bare (0001)-oriented ruthenium surface, surface Ru atom (bonded to 9 Ru, and to Cl and Ti of the adsorbate; 0.1 Å above the adsorbate-free surface's top heavy atom) beside the adsorbed product of the step TiCl2* → TiCl* + Cl* (earlier: TiCl4 dissociates at its bond to Cl, then the fragment gives Cl to the face), adsorbed at a surface density of 0.99 × 10¹⁴ per cm² by r2SCAN on r2SCAN+rVV10 geometries (remark: the product may have lower forms) => Bader charge on Ru in the ground state -0.12 e, QTAIM charge of Ru in the presence of the core hole, including the hole's charge -0.36 e
bare RuAl(110) surface, surface Ru atom (bonded to 6 Al and 4 Ru, and to 2 C and Co of the adsorbate; 0.2 Å above the adsorbate-free surface's top heavy atom) beside intact adsorbed Co(CO)3(NO), adsorbed at a surface density of 1.00 × 10¹⁴ per cm² by r2SCAN on r2SCAN+rVV10 geometries (remark: at best metastable, as a reacted form is lower) => Bader charge on Ru in the ground state -0.99 e, QTAIM charge of Ru in the presence of the core hole, including the hole's charge -1.00 e